Relaxed structures from a DFT study of these cases:
- interstitial C in Zr4Al3 (P6/mmm)
- off-center C on Zr's site in Zr4Al3 (P6/mmm)
- C at a vacancy of Al near Al on Zr's site in Zr4Al3 (P6/mmm)
- off-center C on Al's site in Zr4Al3 (P6/mmm)
- interstitial C next to a vacancy of Al in Zr4Al3 (P6/mmm)

They can include metastable forms and reference structures, such as a clean host or a free molecule. Learned potentials proposed many of the starting structures, and made any amorphous part.

A periodic cell (Al81CZr108), relaxed in r2SCAN:
190
Lattice="0 0 16.1512 16.3255 0 0 -8.1627 14.1383 0" pbc="T T T"
Al 9.518 2.357 0
Al 10.881 4.715 0.001
Al -4.081 7.069 -0.001
Al -1.361 7.073 0.001
Al 1.362 7.074 0
Al 6.802 7.069 -0.001
Al -1.36 11.782 -0.001
Zr -8.109 14.045 1.294
Zr 5.437 0.005 1.405
Zr -2.727 4.723 1.399
Zr 2.735 4.716 1.401
Zr 8.161 4.715 1.402
Zr -5.438 9.419 1.401
Zr -0.001 9.428 1.402
Zr 5.44 9.432 1.405
Zr 2.711 14.127 1.401
C -0.741 1.284 2.692
Zr 2.766 1.562 2.692
Zr 8.162 1.573 2.692
Zr 13.522 1.602 2.692
Zr 5.437 3.142 2.692
Zr 0.015 3.229 2.692
Zr 10.851 3.158 2.692
Zr 0.002 6.32 2.692
Zr 5.443 6.291 2.692
Zr 10.881 6.289 2.692
Zr -2.725 7.859 2.692
Zr 2.719 7.856 2.692
Zr 8.162 7.861 2.692
Zr -2.727 11 2.692
Zr 2.723 11.001 2.692
Zr 8.152 11.007 2.692
Zr 5.427 12.524 2.692
Zr -5.445 12.582 2.692
Zr -0.007 12.57 2.692
Zr 5.437 0.005 3.979
Zr -2.727 4.723 3.984
Zr 2.735 4.716 3.983
Zr 8.161 4.715 3.982
Zr -5.438 9.419 3.983
Zr -0.001 9.428 3.982
Zr 5.44 9.432 3.979
Zr 2.711 14.127 3.983
Zr -8.109 14.045 4.09
Al 8.159 0 5.386
Al 1.367 2.353 5.412
Al 4.086 2.357 5.39
Al 6.802 2.357 5.386
Al 9.518 2.357 5.384
Al 12.241 2.36 5.386
Al -0.001 4.717 5.386
Al 5.443 4.714 5.385
Al 10.881 4.715 5.383
Al -4.081 7.069 5.385
Al -1.361 7.073 5.383
Al 1.362 7.074 5.384
Al 4.083 7.073 5.386
Al 6.802 7.069 5.384
Al 9.523 7.068 5.386
Al -2.72 9.425 5.386
Al 2.72 9.426 5.386
Al 8.163 9.418 5.39
Al -6.784 11.751 5.409
Al -4.075 11.778 5.39
Al -1.36 11.782 5.384
Al 1.358 11.782 5.385
Al 4.078 11.778 5.39
Al 6.796 11.762 5.41
Al -5.422 14.134 5.41
Al 5.442 14.131 5.412
Al -1.36 2.356 5.478
Zr -0.011 0.019 6.847
Zr 5.44 0 6.787
Zr 10.883 0.002 6.785
Zr -2.724 4.719 6.795
Zr 2.72 4.714 6.785
Zr 8.163 4.712 6.788
Zr -5.439 9.42 6.789
Zr 0 9.425 6.788
Zr 5.443 9.427 6.787
Zr 2.729 1.572 8.088
Zr 8.164 1.571 8.076
Zr 13.594 1.575 8.097
Zr 5.444 3.144 8.077
Zr 10.881 3.143 8.078
Zr 0.002 3.153 8.097
Zr 0.001 6.286 8.078
Zr 5.442 6.284 8.076
Zr 10.884 6.283 8.076
Zr -2.72 7.854 8.076
Zr 2.721 7.854 8.076
Zr 8.162 7.851 8.079
Zr -2.718 10.995 8.079
Zr 2.718 10.996 8.077
Zr 8.161 10.988 8.086
Zr -5.434 12.565 8.086
Zr 0 12.567 8.076
Zr 5.436 12.561 8.088
Zr 0 0.001 9.389
Zr 5.445 0 9.366
Zr -2.723 4.716 9.37
Zr 2.724 4.715 9.365
Zr 8.163 4.713 9.365
Zr -5.44 9.423 9.366
Zr 0 9.426 9.365
Zr 5.44 9.423 9.366
Zr 2.718 14.136 9.365
Al 2.729 -0.001 10.767
Al 8.163 0 10.767
Al -1.362 2.359 10.767
Al 1.366 2.361 10.767
Al 4.086 2.358 10.767
Al 6.804 2.357 10.767
Al 9.521 2.356 10.767
Al 12.238 2.357 10.767
Al 0.003 4.718 10.767
Al 5.444 4.714 10.767
Al 10.882 4.713 10.767
Al -4.082 7.07 10.767
Al -1.36 7.071 10.767
Al 1.361 7.071 10.767
Al 4.082 7.069 10.767
Al 6.802 7.068 10.767
Al 9.523 7.068 10.767
Al -2.72 9.425 10.767
Al 2.72 9.425 10.767
Al 8.163 9.422 10.767
Al -6.798 11.775 10.767
Al -4.078 11.78 10.767
Al -1.359 11.781 10.767
Al 1.359 11.781 10.767
Al 4.077 11.779 10.767
Al 6.799 11.774 10.767
Al 5.435 14.136 10.767
Zr 0 0.001 12.146
Zr 5.445 0 12.169
Zr -2.723 4.716 12.165
Zr 2.724 4.715 12.17
Zr 8.163 4.713 12.169
Zr -5.44 9.423 12.169
Zr 0 9.426 12.169
Zr 5.44 9.423 12.169
Zr 2.718 14.136 12.17
Zr 2.729 1.572 13.447
Zr 13.594 1.575 13.438
Zr 0.002 3.153 13.438
Zr 8.161 10.988 13.449
Zr -5.434 12.565 13.449
Zr 5.436 12.561 13.447
Zr 8.164 1.571 13.459
Zr 5.444 3.144 13.458
Zr 10.881 3.143 13.457
Zr 0.001 6.286 13.457
Zr 5.442 6.284 13.459
Zr 10.884 6.283 13.459
Zr -2.72 7.854 13.459
Zr 2.721 7.854 13.459
Zr 8.162 7.851 13.456
Zr -2.718 10.995 13.456
Zr 2.718 10.996 13.458
Zr 0 12.567 13.459
Zr -0.011 0.019 14.688
Zr 5.44 0 14.747
Zr -2.724 4.719 14.739
Zr 8.163 4.712 14.747
Zr -5.439 9.42 14.746
Zr 0 9.425 14.747
Zr 5.443 9.427 14.747
Zr 10.883 0.002 14.75
Zr 2.72 4.714 14.75
Al 8.159 0 16.149
Al -1.36 2.356 16.057
Al 1.367 2.353 16.123
Al 4.086 2.357 16.145
Al 6.802 2.357 16.149
Al 12.241 2.36 16.149
Al -0.001 4.717 16.149
Al 5.443 4.714 16.149
Al 4.083 7.073 16.149
Al 9.523 7.068 16.149
Al -2.72 9.425 16.149
Al 2.72 9.426 16.149
Al 8.163 9.418 16.145
Al -6.784 11.751 16.126
Al -4.075 11.778 16.145
Al 1.358 11.782 16.149
Al 4.078 11.778 16.145
Al 6.796 11.762 16.125
Al -5.422 14.134 16.125
Al 5.442 14.131 16.123

A periodic cell (Al81CZr108), relaxed in r2SCAN:
190
Lattice="0 0 16.1512 16.3255 0 0 -8.1627 14.1383 0" pbc="T T T"
Al 12.245 2.344 0.013
Al 9.524 2.351 0.005
Al 0.01 4.705 0.013
Al 10.882 4.71 0.009
Al -4.081 7.068 0.002
Al -1.358 7.069 0.009
Al 1.365 7.066 0.005
Al 9.524 7.065 -0.001
Al -2.717 9.423 -0.001
Al -1.316 2.279 0.108
Zr -8.079 13.994 1.277
Zr 5.45 0 1.402
Zr 2.744 4.704 1.4
Zr 8.163 4.712 1.403
Zr -2.749 4.762 1.431
Zr -5.442 9.426 1.399
Zr 0 9.425 1.403
Zr 5.438 9.418 1.402
Zr 2.717 14.114 1.4
C -0.874 1.514 2.143
Zr 2.788 1.577 2.684
Zr 8.16 1.573 2.695
Zr 13.464 1.58 2.747
Zr 5.444 3.147 2.692
Zr 10.838 3.171 2.705
Zr 0.062 3.268 2.747
Zr -0.003 6.338 2.705
Zr 5.445 6.294 2.692
Zr 10.879 6.29 2.697
Zr -2.724 7.862 2.697
Zr 2.72 7.858 2.695
Zr 8.158 7.863 2.691
Zr -2.726 11.005 2.691
Zr 2.715 10.997 2.692
Zr 8.152 11.005 2.681
Zr 5.403 12.513 2.684
Zr -5.444 12.581 2.681
Zr -0.01 12.569 2.692
Zr -0.027 0.047 3.924
Zr 5.431 0.01 3.979
Zr -2.738 4.742 4.006
Zr 2.741 4.737 3.99
Zr 8.16 4.722 3.985
Zr -5.451 9.441 3.981
Zr -0.006 9.432 3.985
Zr 5.439 9.44 3.979
Zr 2.69 14.133 3.99
Al 2.705 0.012 5.377
Al 8.151 0.005 5.39
Al 13.602 0.01 5.385
Al 1.353 2.364 5.385
Al 4.081 2.364 5.386
Al 6.798 2.363 5.387
Al 9.512 2.365 5.394
Al 12.225 2.377 5.417
Al -0.008 4.739 5.417
Al 5.443 4.722 5.386
Al 10.872 4.727 5.396
Al -4.09 7.083 5.392
Al -1.367 7.086 5.396
Al 1.359 7.083 5.394
Al 4.083 7.082 5.39
Al 6.801 7.078 5.384
Al 9.518 7.081 5.387
Al -2.728 9.436 5.387
Al 2.717 9.433 5.387
Al 8.158 9.439 5.382
Al -6.814 11.802 5.37
Al -4.091 11.793 5.382
Al -1.368 11.788 5.384
Al 1.352 11.785 5.386
Al 4.075 11.786 5.386
Al 6.8 11.801 5.377
Al -1.376 2.383 5.451
Zr -0.014 0.023 6.776
Zr 5.433 0.006 6.784
Zr 10.879 0.008 6.79
Zr -2.731 4.73 6.806
Zr 2.716 4.72 6.79
Zr 8.158 4.721 6.792
Zr -5.449 9.438 6.785
Zr -0.005 9.434 6.792
Zr 5.441 9.436 6.784
Zr 2.719 1.574 8.074
Zr 8.159 1.574 8.079
Zr 13.601 1.576 8.096
Zr -0.003 3.148 8.096
Zr 5.438 3.145 8.075
Zr 10.879 3.146 8.087
Zr -0.001 6.289 8.087
Zr 5.44 6.288 8.075
Zr 10.88 6.289 8.082
Zr -2.724 7.861 8.082
Zr 2.721 7.859 8.079
Zr 8.161 7.86 8.076
Zr -2.725 11.001 8.076
Zr 2.72 11.001 8.075
Zr 8.159 11.002 8.07
Zr -5.445 12.573 8.07
Zr -0.003 12.571 8.075
Zr 5.44 12.57 8.074
Zr 0 -0.001 9.36
Zr 5.442 0.001 9.361
Zr 10.881 0 9.367
Zr -2.721 4.713 9.382
Zr 2.723 4.715 9.367
Zr 8.163 4.714 9.368
Zr -5.441 9.425 9.362
Zr -0.001 9.426 9.368
Zr 5.441 9.426 9.361
Al 8.164 -0.001 10.768
Al -1.359 2.354 10.786
Al 1.363 2.355 10.766
Al 4.085 2.356 10.762
Al 6.805 2.356 10.766
Al 9.525 2.355 10.773
Al 12.246 2.354 10.781
Al 0.001 4.71 10.781
Al 5.444 4.713 10.765
Al 10.887 4.711 10.776
Al -4.079 7.065 10.774
Al -1.36 7.065 10.776
Al 1.361 7.066 10.773
Al 4.082 7.067 10.768
Al 6.803 7.067 10.765
Al 9.525 7.067 10.769
Al -2.72 9.423 10.769
Al 2.72 9.423 10.766
Al 8.164 9.422 10.761
Al -6.799 11.777 10.758
Al -4.079 11.779 10.761
Al -1.359 11.78 10.765
Al 1.359 11.78 10.765
Al 4.08 11.779 10.762
Al 6.802 11.776 10.757
Al -5.437 14.136 10.757
Al 5.441 14.136 10.766
Zr -8.157 14.129 12.145
Zr -2.717 4.705 12.191
Zr 2.721 4.706 12.169
Zr 8.166 4.71 12.17
Zr -5.438 9.419 12.164
Zr 0.001 9.421 12.17
Zr 5.442 9.419 12.164
Zr -2.715 14.135 12.164
Zr 2.726 14.135 12.169
Zr 2.738 1.567 13.438
Zr 8.162 10.98 13.441
Zr -5.428 12.559 13.441
Zr 5.437 12.551 13.438
Zr 8.169 1.568 13.459
Zr 13.608 1.552 13.475
Zr 0.015 3.129 13.475
Zr 5.451 3.142 13.453
Zr 10.894 3.135 13.471
Zr 0 6.271 13.471
Zr 5.446 6.281 13.456
Zr 10.892 6.275 13.465
Zr -2.717 7.843 13.465
Zr 2.721 7.848 13.459
Zr 8.166 7.845 13.454
Zr -2.715 10.989 13.454
Zr 2.716 10.988 13.453
Zr 0 12.563 13.456
Zr 2.733 4.714 14.745
Zr 8.169 4.707 14.747
Zr -5.433 9.41 14.741
Zr 0.002 9.417 14.747
Zr 5.443 9.417 14.742
Zr -8.155 14.125 14.684
Zr -2.715 14.133 14.742
Zr 2.714 14.129 14.745
Zr -2.715 4.703 14.78
Al 1.419 2.356 16.094
Al 4.105 2.354 16.138
Al 6.81 2.355 16.147
Al 5.45 4.713 16.146
Al 4.086 7.068 16.149
Al 6.805 7.064 16.147
Al 2.718 9.418 16.147
Al 8.163 9.41 16.142
Al -6.775 11.734 16.101
Al 6.792 11.746 16.117
Al -4.068 11.774 16.142
Al -1.358 11.777 16.147
Al 1.356 11.775 16.146
Al 4.071 11.76 16.138
Al -5.405 14.129 16.117
Al -0.001 14.134 16.149
Al 5.413 14.088 16.094

A periodic cell (Al81CZr108), relaxed in r2SCAN:
190
Lattice="0 0 16.1512 16.3255 0 0 -8.1627 14.1383 0" pbc="T T T"
Al 8.163 0.008 0.003
Al 4.063 2.366 0.005
Al 6.795 2.363 0.002
Al 9.531 2.363 0.002
Al 12.262 2.366 0.005
Al 5.417 4.713 0.011
Al 10.908 4.713 0.011
Al -4.063 7.059 0.005
Al 4.063 7.059 0.005
Al 6.795 7.062 0.002
Al 9.531 7.062 0.002
Al 8.163 9.418 0.003
Al -1.362 11.793 0
Al 1.362 11.793 0
Al 6.801 11.77 0
Al 9.525 11.77 0
Zr 5.435 0.011 1.401
Zr 10.89 0.011 1.401
Zr -2.503 4.713 1.399
Zr 2.503 4.713 1.399
Zr 8.163 4.713 1.399
Zr -5.435 9.415 1.401
Zr 0 9.439 1.398
Zr 5.435 9.415 1.401
Zr 8.163 14.125 1.398
C 0 4.713 1.647
Zr 2.732 1.565 2.697
Zr 8.163 1.579 2.69
Zr 13.593 1.565 2.697
Zr 5.424 3.146 2.689
Zr 10.902 3.146 2.689
Zr 5.424 6.279 2.689
Zr 10.902 6.279 2.689
Zr 8.163 7.847 2.69
Zr -2.732 7.86 2.697
Zr 2.732 7.86 2.697
Zr -2.723 11.004 2.691
Zr 2.723 11.004 2.691
Zr 8.163 10.993 2.692
Zr -5.439 12.56 2.691
Zr 0 12.571 2.692
Zr 5.439 12.56 2.691
Zr 0 2.975 2.803
Zr 0 6.451 2.803
Zr 5.442 0.001 3.981
Zr 10.884 0.001 3.981
Zr 2.741 4.713 4.015
Zr 8.163 4.713 3.976
Zr 13.584 4.713 4.015
Zr -5.442 9.425 3.981
Zr 0 9.444 4
Zr 5.442 9.425 3.981
Zr 8.163 14.12 4
Al 8.163 0.004 5.383
Al 1.374 2.346 5.434
Al 14.952 2.346 5.434
Al 4.085 2.353 5.392
Al 6.803 2.358 5.381
Al 9.523 2.358 5.381
Al 12.24 2.353 5.392
Al 0 4.713 5.44
Al 5.443 4.713 5.388
Al 10.882 4.713 5.388
Al -1.374 7.08 5.434
Al 1.374 7.08 5.434
Al 4.085 7.072 5.392
Al 6.803 7.067 5.381
Al 9.523 7.067 5.381
Al 12.24 7.072 5.392
Al -2.725 9.431 5.39
Al 2.725 9.431 5.39
Al 8.163 9.422 5.383
Al -4.081 11.782 5.387
Al -1.362 11.788 5.386
Al 1.362 11.788 5.386
Al 4.081 11.782 5.387
Al 6.801 11.776 5.386
Al 9.525 11.776 5.386
Al -5.438 14.133 5.39
Al 5.438 14.133 5.39
Zr 5.444 0.002 6.786
Zr 10.882 0.002 6.786
Zr 2.727 4.713 6.803
Zr 8.163 4.713 6.782
Zr 13.598 4.713 6.803
Zr 0 9.436 6.799
Zr 5.444 9.424 6.786
Zr 10.882 9.424 6.786
Zr 8.163 14.128 6.799
Zr 2.725 1.567 8.083
Zr 8.163 1.572 8.076
Zr 13.6 1.567 8.083
Zr 0 3.139 8.095
Zr 5.447 3.141 8.078
Zr 10.878 3.141 8.078
Zr 0 6.287 8.095
Zr 5.447 6.284 8.078
Zr 10.878 6.284 8.078
Zr -2.725 7.859 8.083
Zr 2.725 7.859 8.083
Zr 8.163 7.854 8.076
Zr -2.722 10.999 8.077
Zr 2.722 10.999 8.077
Zr 8.163 10.995 8.076
Zr -5.441 12.565 8.077
Zr 0 12.569 8.076
Zr 5.441 12.565 8.077
Zr 5.444 0 9.364
Zr 10.882 0 9.364
Zr 2.728 4.713 9.369
Zr 8.163 4.713 9.366
Zr 13.597 4.713 9.369
Zr 0 9.43 9.369
Zr 5.444 9.425 9.364
Zr 10.882 9.425 9.364
Zr 8.163 14.134 9.369
Al 8.163 0.003 10.768
Al 1.364 2.351 10.765
Al 4.084 2.356 10.767
Al 6.803 2.358 10.769
Al 9.522 2.358 10.769
Al 12.241 2.356 10.767
Al 14.962 2.351 10.765
Al 0 4.713 10.767
Al 5.444 4.713 10.769
Al 10.881 4.713 10.769
Al -1.364 7.074 10.765
Al 1.364 7.074 10.765
Al 4.084 7.07 10.767
Al 6.803 7.068 10.769
Al 9.522 7.068 10.769
Al 12.241 7.07 10.767
Al -2.723 9.43 10.764
Al 2.723 9.43 10.764
Al 8.163 9.423 10.768
Al -4.081 11.782 10.764
Al -1.361 11.787 10.766
Al 1.361 11.787 10.766
Al 4.081 11.782 10.764
Al 6.802 11.777 10.766
Al 9.523 11.777 10.766
Al -5.439 14.133 10.764
Al 5.439 14.133 10.764
Zr 5.443 0.001 12.169
Zr 10.882 0.001 12.169
Zr -2.72 4.713 12.161
Zr 2.72 4.713 12.161
Zr 8.163 4.713 12.173
Zr 0 9.436 12.164
Zr 5.443 9.424 12.169
Zr 10.882 9.424 12.169
Zr 8.163 14.128 12.164
Zr 2.731 1.554 13.443
Zr 13.594 1.554 13.443
Zr 0 3.104 13.429
Zr 0 6.321 13.429
Zr -2.731 7.872 13.443
Zr 2.731 7.872 13.443
Zr 8.163 1.575 13.462
Zr 5.44 3.142 13.461
Zr 10.886 3.142 13.461
Zr 5.44 6.283 13.461
Zr 10.886 6.283 13.461
Zr 8.163 7.851 13.462
Zr -2.723 11.006 13.453
Zr 2.723 11.006 13.453
Zr 8.163 10.988 13.459
Zr -5.44 12.558 13.453
Zr 0 12.576 13.459
Zr 5.44 12.558 13.453
Zr 5.443 0.002 14.747
Zr 10.882 0.002 14.747
Zr 2.735 4.713 14.737
Zr 8.163 4.713 14.748
Zr 13.59 4.713 14.737
Zr 0 9.448 14.735
Zr 5.443 9.423 14.747
Zr 10.882 9.423 14.747
Zr 8.163 14.115 14.735
Al 0 4.713 15.836
Al 1.361 2.31 16.1
Al 14.964 2.31 16.1
Al -1.361 7.115 16.1
Al 1.361 7.115 16.1
Al -2.723 9.436 16.139
Al 2.723 9.436 16.139
Al -4.081 11.782 16.149
Al 4.081 11.782 16.149
Al -5.44 14.128 16.139
Al 5.44 14.128 16.139

A periodic cell (Al81CZr107), relaxed in r2SCAN:
189
Lattice="0 0 16.1512 16.3255 0 0 -8.1627 14.1383 0" pbc="T T T"
Al 8.163 0.001 0.001
Al -1.374 2.431 0.049
Al 1.374 2.431 0.049
Al 4.092 2.363 0.018
Al 6.806 2.359 0.004
Al 9.52 2.359 0.004
Al 12.234 2.363 0.018
Al 5.445 4.714 0.005
Al 10.881 4.714 0.005
Al 6.803 7.059 0
Al 9.523 7.059 0
Al 8.163 9.397 0.001
Al -6.759 11.705 0.024
Al 6.759 11.705 0.024
Al -4.058 11.761 -0.001
Al 4.058 11.761 -0.001
Zr 5.444 0.003 1.404
Zr 10.881 0.003 1.404
C 0 1.399 1.409
Zr -2.725 4.745 1.409
Zr 2.725 4.745 1.409
Zr 8.163 4.71 1.408
Zr 0 9.436 1.404
Zr 5.438 9.415 1.401
Zr 10.887 9.415 1.401
Zr 2.707 1.572 2.623
Zr 13.619 1.572 2.623
Zr 8.163 1.575 2.693
Zr 5.436 3.144 2.689
Zr 10.89 3.144 2.689
Zr 0 3.249 2.684
Zr 0 6.338 2.699
Zr 5.442 6.282 2.695
Zr 10.883 6.282 2.695
Zr -2.721 7.863 2.696
Zr 2.721 7.863 2.696
Zr 8.163 7.853 2.692
Zr -2.72 10.999 2.691
Zr 2.72 10.999 2.691
Zr 8.163 10.957 2.658
Zr -5.41 12.544 2.653
Zr 5.41 12.544 2.653
Zr 0 12.568 2.692
Zr 0 0.069 3.342
Zr 5.434 0.002 3.982
Zr 10.891 0.002 3.982
Zr -2.728 4.723 3.987
Zr 2.728 4.723 3.987
Zr 8.163 4.71 3.986
Zr -5.445 9.429 3.985
Zr 0 9.433 3.989
Zr 5.445 9.429 3.985
Al 2.683 0.001 5.312
Al 13.642 0.001 5.312
Al -1.344 2.337 5.327
Al 1.344 2.337 5.327
Al 6.818 11.805 5.323
Al 9.507 11.805 5.323
Al 8.163 0.003 5.384
Al 4.067 2.349 5.355
Al 12.259 2.349 5.355
Al 6.798 2.355 5.38
Al 9.527 2.355 5.38
Al 0 4.721 5.397
Al 5.44 4.711 5.382
Al 10.886 4.711 5.382
Al -4.083 7.073 5.387
Al -1.362 7.076 5.389
Al 1.362 7.076 5.389
Al 4.083 7.073 5.387
Al 6.803 7.071 5.384
Al 9.523 7.071 5.384
Al -2.724 9.432 5.386
Al 2.724 9.432 5.386
Al 8.163 9.437 5.371
Al -4.096 11.79 5.369
Al -1.363 11.788 5.382
Al 1.363 11.788 5.382
Al 4.096 11.79 5.369
Zr 0 0.006 6.665
Zr 5.435 0.004 6.781
Zr 10.891 0.004 6.781
Zr -2.721 4.712 6.786
Zr 2.721 4.712 6.786
Zr 8.163 4.712 6.787
Zr -5.444 9.43 6.785
Zr 0 9.431 6.79
Zr 5.444 9.43 6.785
Zr 2.696 1.555 8.059
Zr 8.163 1.57 8.074
Zr 13.629 1.555 8.059
Zr 0 3.112 8.066
Zr 5.429 3.134 8.073
Zr 10.896 3.134 8.073
Zr 0 6.271 8.078
Zr 5.439 6.283 8.076
Zr 10.886 6.283 8.076
Zr -2.723 7.855 8.077
Zr 2.723 7.855 8.077
Zr 8.163 7.866 8.073
Zr -2.734 11.006 8.072
Zr 2.734 11.006 8.072
Zr 8.163 11.022 8.06
Zr -5.468 12.58 8.059
Zr 0 12.572 8.074
Zr 5.468 12.58 8.059
Zr 5.43 0 9.365
Zr 10.896 0 9.365
Zr -2.715 4.701 9.369
Zr 2.715 4.701 9.369
Zr 8.163 4.709 9.366
Zr 0 9.426 9.364
Zr 5.448 9.433 9.367
Zr 10.878 9.433 9.367
Zr 8.163 14.135 9.365
Al 8.163 0 10.765
Al -1.342 2.323 10.805
Al 1.342 2.323 10.805
Al 4.064 2.345 10.78
Al 12.261 2.345 10.78
Al 6.796 2.353 10.768
Al 9.529 2.353 10.768
Al 0 4.694 10.78
Al 5.436 4.706 10.768
Al 10.89 4.706 10.768
Al -1.361 7.062 10.766
Al 1.361 7.062 10.766
Al 4.081 7.065 10.766
Al 6.802 7.069 10.767
Al 9.523 7.069 10.767
Al 12.244 7.065 10.766
Al -2.725 9.427 10.764
Al 2.725 9.427 10.764
Al 8.163 9.437 10.776
Al -4.096 11.788 10.773
Al -1.365 11.784 10.762
Al 1.365 11.784 10.762
Al 4.096 11.788 10.773
Al 6.82 11.808 10.799
Al 9.506 11.808 10.799
Al -5.478 14.135 10.8
Al 5.478 14.135 10.8
Zr -2.714 4.704 12.174
Zr 2.714 4.704 12.174
Zr 8.163 4.707 12.166
Zr 0 9.427 12.161
Zr 5.446 9.427 12.165
Zr 10.879 9.427 12.165
Zr -2.73 14.135 12.164
Zr 2.73 14.135 12.164
Zr 8.163 14.132 12.406
Zr 2.697 1.548 13.524
Zr 13.629 1.548 13.524
Zr 8.163 1.575 13.457
Zr 0 3.128 13.524
Zr 5.428 3.133 13.468
Zr 10.897 3.133 13.468
Zr 0 6.286 13.456
Zr 5.439 6.277 13.458
Zr 10.887 6.277 13.458
Zr -2.721 7.854 13.454
Zr 2.721 7.854 13.454
Zr 8.163 7.854 13.461
Zr -2.723 10.998 13.456
Zr 2.723 10.998 13.456
Zr 8.163 10.999 13.516
Zr -5.444 12.561 13.509
Zr 0 12.566 13.453
Zr 5.444 12.561 13.509
Zr 8.163 4.707 14.747
Zr 0 9.429 14.74
Zr 5.435 9.41 14.742
Zr 10.89 9.41 14.742
Zr -2.706 14.137 14.743
Zr 2.706 14.137 14.743
Zr -2.718 4.727 14.751
Zr 2.718 4.727 14.751
Zr 0 0.014 15.686
Al 0 4.768 16.14
Al -4.081 7.07 16.148
Al -1.361 7.087 16.149
Al 1.361 7.087 16.149
Al 4.081 7.07 16.148
Al -2.714 9.426 16.148
Al 2.714 9.426 16.148
Al -1.354 11.782 16.149
Al 1.354 11.782 16.149
Al -5.327 14.112 16.14
Al 5.327 14.112 16.14
